With HSE, we obtain for L12 MnPt₃ (Pm3̄m) a lowest zone-center optical phonon frequency (negative if imaginary) of 120.7 cm⁻¹.
With HSE, we obtain for MnCuZn6 (P4/mmm) (+1% biaxial strain in the (001) plane) a lowest zone-center optical phonon frequency (negative if imaginary) of 62.59 cm⁻¹.